Calculations on NbZrN2 (P4/mmm, tetragonal) with LAK (remark: doubtful: the cell and its end members may not have kept one structure) yield an energy of mixing from ZrN and NbN in the Fm-3m structure of -0.383 meV/atom. With DFT-PBEsol, we obtain for Ga2ZnSTe2Se (P1, triclinic) a volume of 25.9 Å³ per atom. Calculations on Mo2HfN2 (Immm, orthorhombic) with MS-B86bl yield a formation energy of -0.53 eV per atom. With DFT-PBEsol, we obtain for InAu3Zr4 (P4/mmm, tetragonal) a computed band gap of 0.00 eV.